{"formula": "Ir1 La6 Te2", "sg": "P-62m", "xc": "hybrid DFT (HSE06)", "formation energy [eV per atom]": -1.03}
{"formula": "S4 Se3 Sn4 Te1", "sg": "Cm", "case": "tin-site bismuth (site 3 of 3), 1 in 8", "xc": "DFT (PBEsol)", "D(E) averaged from about 0.4 eV below to about 0.4 eV above E_F [states/eV per atom]": 0.361}
{"formula": "scheelite-type BaWO4", "case": "barium-site sodium, 1 in 8", "xc": "DFT (r2SCAN)", "unit cell dimension a [Å]": 5.633, "unit-cell parameter c [Å]": 12.53, "mean distance between the dopant and its 8 nearest neighbours [Å]": 2.707, "change in cell volume per atom [%]": -1.578}
{"formula": "Ga2 S1 Se1", "case": "sulfur-site nitrogen in a sheet, 1 in 8", "xc": "sX-LDA", "computed E_LUMO − E_HOMO [eV]": 1.160, "net magnetic moment of the simulation cell (spin only) [μ_B]": 1, "largest local magnetic moment (spin contribution) [μ_B]": 0.621}